Task: estimate the PBEsol result for PtTe2 [P-3m1] (+1.5% shear strain between [1-100] and [11-20]).
Answer: lowest ω_opt(Γ) (< 0 if imaginary) 102.4 cm-1